With rev-vdW-DF2, we obtain for an ordered monolayer of the thiol C12H23F3S (R-SH → RS* + H*, R = 12,12,12-trifluorododecyl, H* on a surface anion) on clean AlN(10-10) surface (3.24 molecules per nm², 1 per cell) (remark: not checked against measurements) a grafting energy per molecule from the vapour onto the ungrafted surface (favourable when negative) of -3.99 eV and an areal reaction energy ΔE/A (uncoated surface and gas as reference, ΔE < 0 favorable) of -12.9 eV/nm².
Calculations on MoO2Br2(a) → MoOBr2(a) + O(a) on the Si-terminated (110) face of Mo5Si3 with harmonic transition-state theory on RPBE//rev-vdW-DF2 (remark: it probably has a faster way to split) yield a log10(k1/s⁻¹), forward step, T = 200 °C of 9.0, a log10(k1/s⁻¹), forward step, T = 300 °C of 9.8, a log10(k1/s⁻¹), forward step, T = 400 °C of 10.3, a log10 of the reverse rate constant in s⁻¹ at 300 °C, per site at unit coverages of 0.7 and a base-10 logarithm of the reactive sticking coefficient at 300 °C of -1.6.
Calculations on a Hf atom (bonded to 5 O at 2.00 to 2.11 Å; 2.0 Å from the defect's centre; 6.2 Å into the amorphous HfO2 from the interface) at an O vacancy (charge 0; 6.4 Å into the amorphous HfO2 from the interface) in a stack of 1L WSe2 covered by amorphous HfO2 with r2SCAN ΔSCF on HSE06+D3(BJ) geometries (remark: atoms' shifts narrowly missed their lab check; one small model of the interface; the frozen core made Hf's shifts 21% too large in test molecules) yield a defect-induced shift in the Hf 4f binding energy of the same atom of -0.44 eV.
Calculations on a Cl atom (in Cl4H3N2Si2; bonded to Si; one of 4 alike) of the adsorbed product of the step N-Si(SiCl3)Cl2* + N2H4 → N-Si(SiCl3)Cl(NHNH2)* + HCl (earlier: Si2Cl6 binds at N-H and loses Cl as HCl; SiCl3 = trichlorosilyl) on β-Si3N4(0001) with 6.0 NH2 and 6.0 NH per nm² (coverage 0.67 per nm²) with r2SCAN on r2SCAN+rVV10 geometries (remark: the product may have lower forms) yield a Q_Bader of Cl (ground state) of -0.75 e, a final-state Bader charge of Cl, including the core-hole charge of 0.02 e, an adsorbate Bader electron gain in the core-hole state (overstates charge transfer) of 0.12 and an initial-state Cl 2p3/2 CLS range over like atoms (max − min) of 0.46 eV.
With HSE, we obtain for the H–Pt complex (H(i)–Pt(Si)) in diamond cubic Si (Fd-3m) (in its lowest form at each charge) (remark: the spin is unsure) a lowest eigenvalue of the elastic dipole tensor in charge state -1, with the Fermi level at the VBM (positive for lattice expansion) of -8.0 eV, a median eigenvalue of Pij for q = -1 and EF = Ev (positive = lattice expansion) of 0.8 eV and a P1 in the -1 charge state for EF = Ev (elastic dipole principal values ordered P1 ≥ P2 ≥ P3, positive for dilatation of the crystal) of 8.2 eV.
Calculations on the decomposition of HCl* to Cl* and H* on the (10-12) surface of NbSi2, Si-terminated and precovered with 5.2 Cl per nm² (1.53 nm² cell) with harmonic transition-state theory on optB88-vdW//rev-vdW-DF2 (remark: the same calculation in rev-vdW-DF2 missed its lab check on clean surfaces' barriers) yield a log10(k1/s⁻¹), forward step, T = 200 °C of 9.7, a log10(k1/s⁻¹), forward step, T = 300 °C of 10.1, a log10(k1/s⁻¹), forward step, T = 400 °C of 10.4 and a log10 of the reverse rate constant in s⁻¹ at 300 °C, per site at unit coverages of 1.2.
Calculations on the reaction of H3PO4 with Ga(OH)2(H2O)–AsH2 (model compound for GaAs) that cleaves the Ga–As linkage in aqueous solution (3 further explicit waters, etchant at 1 mol/L, a path on which the metal first binds the new group) with LC-ωPBE-D3(BJ)/SMD//B3LYP-D4 (remark: this method missed its lab check; includes the metal's uptake of water; the metal may hold too few waters) yield a ΔG(IM2) relative to isolated reactants (bond unbroken, new metal-bound group other than H₂O, T = 25 °C) of -10.8 kJ mol⁻¹.
With r²SCAN, we obtain for the Ti–La complex (Ti(Zr)–La(Zr)) in baddeleyite (ZrO2) (charge -1, atom: O with 3 Zr at 2.04 to 2.13 Å, 2.8 Å from the defect) a QTAIM atomic charge of O in the ground state of -1.31 e and a shift in the QTAIM atomic charge of O from its value in the defect-free crystal of 0.05 e.
Calculations on an O vacancy (charge +2; 5.2 Å into the amorphous HfO2 from the interface; nearest its centre are O at 1.9 Å, O at 2.0 Å and O at 2.3 Å) in a stack of 1L WS2 covered by amorphous HfO2 with PBEsol on HSE06+D3(BJ) geometries (remark: atoms' shifts narrowly missed their lab check; one small model of the interface; includes a wider rearrangement of the stack) yield an initial-state Hf 4f binding energy shift due to the defect, for a single atom 3.5 Å from the defect centre of 0.14 eV, a defect-induced O 1s core-level binding energy shift (initial-state approximation, single atom at 3.6 Å from the defect centre, lower-valued of 2 groups there) of 0.20 eV, a defect-induced initial-state O 1s binding-energy shift for one atom 3.6 Å from the defect center (higher-valued of 2 site types at that distance) of 0.48 eV, a defect-induced O 1s core-level binding energy shift (initial-state approximation, single atom at 3.8 Å from the defect centre, lower-valued of 2 groups there) of 0.27 eV and a defect-induced initial-state O 1s binding-energy shift for one atom 3.8 Å from the defect center (higher-valued of 2 site types at that distance) of 0.72 eV.
With HSE, we obtain for the H–W complex (H(i)–W(Hf)) in ZrHfO4 (Pc) (net spin 2 μB at charge +1 and 1 μB at charge 0, in a metastable form at charge +1) (remark: a lower electronic state was found; one vibration describes it poorly; from an extrapolated curve; such values missed their lab check) a Huang–Rhys S of the final charge state 0 after a vertical transition at the geometry of charge state +1 of 25.
Calculations on an In atom (bonded to 6 O; 3.33 Å from the defect) at interstitial H (charge -1; as H on metal; nearest metals Ga at 1.6 Å, In at 2.8 Å, In at 3.1 Å, In at 3.3 Å and Ga at 3.3 Å) in amorphous phase of In-Ga-Zn-O with 4:1:1 cation stoichiometry with r²SCAN (remark: such values missed their lab check, which had only other elements; a learned potential made the glass; usually not the lowest form at this charge) yield an indium-115 quadrupolar coupling C_Q of 205 MHz and an asymmetry ηQ of the quadrupole coupling tensor of 0.53.
With DD-PBE0 on HSE06 geometries, we obtain for the Ti–Li complex (Ti(Ga)–Li(Ga)) in monoclinic Ga2O3 (charge +2, spin 3/2, on the Ga site with 4 O at a mean 1.84 Å and the Ga site with 6 O at a mean 2.00 Å, about Cs symmetry, nucleus: Ga with 6 O at 1.93 to 2.06 Å, 4.4 Å from the atom with the most spin, mean of 2 alike) (remark: the ground state is unsure) a spin density integrated over the atom's Voronoi cell of -0.006 electrons.
With rev-vdW-DF2, we obtain for subsurface interstitial F under the Al/Ru-terminated RuAl(110) surface (the most weakly bound atom of an adsorbed layer of 10.5 F atoms/nm² (8 per cell), with the others left on the surface, most stable site 2.15 to 4.3 Å deep) (remark: metastable, as a structure with a displaced host atom lies over 1 eV lower) a vertical offset of F above the highest atoms of the clean substrate of -3.33 Å, a shortest F–Al distance of 1.93 Å, a shortest F–Ru distance of 2.12 Å, a minimum separation between this F and the remaining F adatoms of 5.31 Å and a q_Bader(F) of -0.94 e.
With r²SCAN, we obtain for SnAu (P6_3/mmc) (NiAs-type structure, in shear on (0001) along [2-1-10], other stresses relaxed) (remark: past the first instability in r2SCAN) a shear-induced dilatation at 17.5% shear strain of 2.1 %, a shear-induced dilatation at 21% shear strain of 3.0 %, a shear-induced dilatation at 22.4% shear strain of 3.5 %, a shear-induced dilatation at 24.5% shear strain of 4.1 % and a shear-induced dilatation at 28% shear strain of 5.5 %.
Calculations on the Ca–Be complex (Ca(Ga)–Be(Ga)) in alpha-GaN (net spin 1 μB at charge -1 and 0 μB at charge -2) with DD-r2SCAN (remark: the pair isn't bound at some charges; such values missed their lab check) yield a photon energy of vertical emission on electron capture at charge -1, if radiative of 1.28 eV, a vertical optical ionization energy, electron to the conduction band, initial charge state -2 of 2.66 eV, a vertical emission energy for radiative hole capture at charge state -2 of 1.03 eV and a vertical photoionization energy for hole emission from charge state -1 of 2.41 eV.
With one-shot HSE06 on r2SCAN+rVV10 orbitals and geometries, we obtain for a Pca2_1 ZrO2 (010) slab in vacuum (6 cation layers) (polar axis c, 2×1 cell, bare, doped with 2 Al for Zr and 1 O vacancy per 54 Å² cell, dopants in the middle layers) (remark: not checked against measurements; the doped film is only metastable; the k-mesh can miss a band edge) an ionisation energy on the higher-vacuum-level side of 8.84 eV, an ionization energy of the surface with the lower vacuum level of 8.80 eV, an EA (higher-vacuum-level surface) of 3.90 eV, a χ (surface with lower E_vac) of 3.86 eV and a calculated energy band gap (counting any surface states) of 4.94 eV.
With r²SCAN, we obtain for the Σ3 (11-1)/(-1-15)[1-10] asymmetric tilt grain boundary in fcc Cu (pulled along its normal at 0 K with the lateral lattice held, 39-site bicrystal 2.5 Å across at its narrowest with boundaries 14 Å apart, 450 eV cutoff) (remark: not checked against measurements; usually a few % past an instability) an ideal tensile strength σ_max (peak normal stress) of 17.3 GPa.
Calculations on interstitial oxygen at the (114)/[1-10] symmetric tilt boundary in MoSi2 (C11b structure) (one solute atom per 0.81 nm²) with GGA-PBEsol (remark: not checked against measurements; the fracture surfaces are metastable) yield a change in ideal work of separation per segregant atom, Rice-Wang thermodynamic model, segregant remaining at its as-fractured site (negative if embrittling) of -1.68 eV.
Calculations on a substitutional P impurity at the S site in sphalerite (ZnS) (net spin 0 μB at charge +1 and 1 μB at charge 0) with r²SCAN (remark: the spin is unsure; one charge would lose its carrier to a band) yield a ΔQ (+1/0) of 10.45 amu^½ Å and a maximum displacement of any atom between the q = +1 and q = 0 geometries of 0.82 Å.
With r2SCAN+rVV10 with HSE06 band edges, we obtain for a substitutional K impurity at the Mo site in 3R-MoS2 (remark: a further charge may be stable) a highest thermodynamically stable charge state of 0.00 e.
With r2SCAN on HSE06 geometries, we obtain for Si on Ga's site next to a vacancy of Ga in zinc-blende GaP (F-43m) (charge +1, spin 3/2, about Cs symmetry, nucleus: Si with 4 P at 2.26 to 2.29 Å, part of the defect, 5.97 Å from the atom with the most spin) (remark: the ground state is unsure; the isotropic part lacks core polarization) a ²⁹Si isotropic hf coupling (Axx + Ayy + Azz)/3 of -1.25 MHz and an axial spin-dipolar term b of the ²⁹Si A-tensor (A∥ = a_iso + 2b) of -0.44 MHz.
With DLPNO-CCSD(T)/CBS//B3LYP-D4 plus ωB97M-V/SMD solvation, we obtain for ClO⁻ oxidation of the silicon–hydrogen bond of SiF3-H in aqueous medium (3 further explicit waters, etchant at 1 mol/L, multistep oxidation) (remark: this method missed its lab check; the change with temperature is unreliable; only the oxidant's O transfer was searched, and its Cl transfer may be much faster) a log10 k (Eyring, per bond, k in s⁻¹, 80 °C, 1 M etchant) of 3.2.
With rev-vdW-DF2, we obtain for Al(iPr-amd)(CH3) adsorbed on Al-terminated NiAl(100) (iPr-amd: N,N'-diisopropylacetamidinate) a maximum C–N bond distance in the adsorbate of 1.57 Å.
Calculations on the reaction IrCl3* → IrCl2* + Cl* on Ir(111) precovered with 9.7 O per nm² (1.03 nm² cell) with r2SCAN+rVV10//rev-vdW-DF2 (remark: the same calculation in rev-vdW-DF2 missed its lab check on clean surfaces' barriers; the layer rearranges into a higher form than its reference, and a lower one may exist; the search may have missed a lower arrangement of the layer) yield an Ea from the adsorbed reactant of 0.53 eV, an apparent activation energy relative to the gas-phase reactant of -2.57 eV and a change in transition-state energy from the clean surface, with both energies relative to the gas of 2.08 eV.
Calculations on a Cl atom (bonded to W; Cl-W 2.29 Å) of intact adsorbed WOCl4 on bare α-Al2O3 (0001) substrate (coverage 0.73 per nm²) with r2SCAN ΔSCF on r2SCAN+rVV10 geometries (remark: not checked against measurements; partly dissociated, with a bond stretched by over 18%; at best metastable, as a reacted form is lower; a bond of the surface opens; less sure, as electrons probably drifted into a level that the hole pulls down) yield a Cl 2p3/2 core-level shift (CLS) from the line of Cl bound to W in gas-phase WOCl4 of -1.58 eV and a final-state term of ΔBE(Cl 2p3/2) vs. gas-phase WOCl4 (reference Cl bonded to W) of -1.08 eV.
With r²SCAN, we obtain for polar orthorhombic (Pca21) Hf0.5Zr0.5O2 with Al on 6.25% of the cation sites, Ti on 3.12% of the cation sites and compensating vacancies on 1.56% of the O sites (stress-free, one quasi-random Zr15Hf14Al2TiO63 cell, single domain, axis 1 the long one and 3 along the polarization as counted from fluorite) (remark: not checked against measurements) an e33 of -1.54 C/m2, an e31 of -2.48 C/m2, an e32 of -1.79 C/m2, an e15 of -0.36 C/m2 and an e24 of 0.91 C/m2.
Calculations on a free-standing 1.33 nm diameter [110] nanowire of Al3Ti (I4/mmm) (D022 structure, 48 atoms per repeat, as Al36Ti12) with RPBE on rescaled r2SCAN geometries (remark: not checked against measurements) yield an excess energy with respect to bulk at 0 K of 0.472 eV per atom and an energy relative to bulk, normalised to the nominal surface area (T = 0 K) of 1.57 J/m^2.
Calculations on a substitutional K impurity at the Ga site in Al7GaN8 (Cm) (an ordered alloy) with r2SCAN with HSE06 band edges + a polaron self-interaction correction (remark: such peaks were too low in GaN) yield a vertical emission energy for radiative electron capture by the -1 state of 1.86 eV.
With PBE0-D3(BJ) on r2SCAN+rVV10 geometries, we obtain for one Ar atom in amorphous Na2Si2O5 network (at one cell's lowest site, centred 2.63 Å from the nearest atom of the undisturbed glass, closest contact Ar to Na 2.80 Å) (remark: not checked against measurements; a learned potential made the glass) an energy of solution from the gas phase (negative if energetically favourable) of 0.15 eV.
Calculations on an interstitial F atom in c-In2O3 (net spin 1 μB at charge 0 and 0 μB at charge -1) with HISS (remark: one vibration describes it poorly; the host also self-traps holes; from an extrapolated curve; such barriers missed their lab check, and real ones can be far lower) yield a height of the crossing point above the initial-state minimum in the configuration coordinate diagram, hole capture at q = -1 of 0.00 eV and a hole capture barrier from Marcus theory (initial charge state -1) of 0.00 eV.
With HSE06 on r2SCAN+rVV10 geometries, we obtain for polar orthorhombic HfO2 (space group Pca2₁) (clamped to the polar phase's (101) plane at +3% biaxial strain, in its own lowest orientation) (remark: not checked against measurements) an energy referenced to the polar Pca21 film of 0.0 meV per formula unit.
Calculations on an interstitial Cr atom in B-Nb2O5 (C2/c) with HSE (remark: a lower state may be missing; this method missed its lab check on levels) yield an emission bandwidth at 300 K for electron capture by a center of charge +4 of 0.76 eV.